DFT results

| Formula | Symmetry | Theory | Remark | Result |
|---|---|---|---|---|
| NbTiSc2Ge2 | #115 | WC | doubtful: it includes the strain energy of another functional's geometry | formation energy -0.74 eV/atom |
| RuIrW2 | #65 | optB88-vdW | doubtful | mean Fermi velocity 5.512 10⁵ m/s |
| As3P | P-3m1 | rVV10 | - | formation energy 0.05 eV/atom |
| HgCdSr4P2As2 | #6 | r²SCAN | - | formation energy -1.01 eV/atom |